{"compound": "Al6PtSr", "space_group": "P4/mmm, #123", "system": "Pd incorporated on the Pt sublattice, on 1 of 4 sublattice sites", "method": "DFT (LDA)", "density of electronic states g(E) within roughly 0.4 eV on either side of the Fermi level [states/eV per atom]": 0.296}
{"compound": "Nb3Au2", "space_group": "I4/mmm", "system": "Co substituting for Au, 25% Co", "method": "vdW-DF", "density of electronic states g(E) within roughly 0.4 eV on either side of the Fermi level [states/eV per atom]": 0.901}
{"compound": "Co2CuTe4", "space_group": "I4_1/amd, #141", "system": "neutral Cu self-interstitial, periodic cell with 28 atoms", "method": "DFT-r2SCAN", "density of electronic states g(E) within roughly 0.4 eV on either side of the Fermi level [states/eV per atom]": 0.330}
{"compound": "Ga6HfZn", "space_group": "P4/mmm, #123", "system": "neutral Zn on the Hf site, periodic cell with 32 atoms", "method": "DFT-r2SCAN", "density of electronic states g(E) within roughly 0.4 eV on either side of the Fermi level [states/eV per atom]": 0.365}
{"compound": "AgCuSr6", "space_group": "P-31c, #163", "system": "Pt incorporated on the Ag sublattice, on 1 of 4 sublattice sites", "method": "DFT-HSE06", "density of electronic states g(E) within roughly 0.4 eV on either side of the Fermi level [states/eV per atom]": 0.740}
{"compound": "Ga3S4", "space_group": "C2/m, #12", "method": "BEEF-vdW", "density of electronic states g(E) within roughly 0.4 eV on either side of the Fermi level [states/eV per atom]": 0.187}
{"compound": "YScSe2", "space_group": "P4/mmm", "system": "neutral Y interstitial, 32-atom cell", "method": "HLE17", "remark": "doubtful: a label or description may not fit the structure that was computed", "density of electronic states g(E) within roughly 0.4 eV on either side of the Fermi level [states/eV per atom]": 0.612}
{"compound": "CGaHf3", "space_group": "Cmcm, #63", "method": "HSE12s", "density of electronic states g(E) within roughly 0.4 eV on either side of the Fermi level [states/eV per atom]": 0.425}
{"compound": "Cs2TcBr4I2", "space_group": "I4/mmm", "system": "neutral I vacancy, 36-atom cell", "method": "vdW-DF3-opt1", "remark": "doubtful: a missing or small moment may come from starting with too little spin, or none", "density of electronic states g(E) within roughly 0.4 eV on either side of the Fermi level [states/eV per atom]": 0.872}
{"compound": "rock-salt InN", "space_group": "Fm-3m, #225", "system": "Br incorporated on the N sublattice, on 1 of 16 sublattice sites", "method": "DFT-PBEsol", "density of electronic states g(E) within roughly 0.4 eV on either side of the Fermi level [states/eV per atom]": 0.086}
{"compound": "HfN4NbZr2", "space_group": "I-4m2, #119", "system": "neutral Hf on the Nb site, periodic cell with 32 atoms", "method": "DFT-PBEsol", "density of electronic states g(E) within roughly 0.4 eV on either side of the Fermi level [states/eV per atom]": 0.363}
{"compound": "Ba3O9Ta2Zr", "space_group": "P4/mmm, #123", "system": "S incorporated on the O sublattice (site 2 of 4), on 1 of 18 sublattice sites", "method": "DFT-HSE06", "density of electronic states g(E) within roughly 0.4 eV on either side of the Fermi level [states/eV per atom]": 0.153}
{"compound": "GeMn3Nb2", "space_group": "R-3m, #166", "system": "Ta incorporated on the Nb sublattice, 6.25% Ta substitution", "method": "DFT-r2SCAN", "density of electronic states g(E) within roughly 0.4 eV on either side of the Fermi level [states/eV per atom]": 0.784, "spin polarization ratio near the Fermi energy [%]": 2.66, "total spin moment per cell [μ_B]": 38.33, "largest local magnetic moment (spin contribution) [μ_B]": 2.213}
{"compound": "Hf3MoC2Si2", "space_group": "P3m1", "system": "neutral Mo-on-Hf antisite (site 3 of 3), 32-atom cell", "method": "DFT-r2SCAN", "density of electronic states g(E) within roughly 0.4 eV on either side of the Fermi level [states/eV per atom]": 0.333}
{"compound": "Pd3SiSr", "space_group": "P4/nmm, #129", "system": "neutral Pd vacancy (9-fold site), periodic cell with 40 atoms", "method": "r2SCAN+SOC", "density of electronic states g(E) within roughly 0.4 eV on either side of the Fermi level [states/eV per atom]": 0.399}
{"compound": "BiSe5Y6", "space_group": "C2/m, #12", "system": "Te incorporated on the Se sublattice (site 2 of 3), on 1 of 15 sublattice sites", "method": "DFT-r2SCAN", "density of electronic states g(E) within roughly 0.4 eV on either side of the Fermi level [states/eV per atom]": 0.438}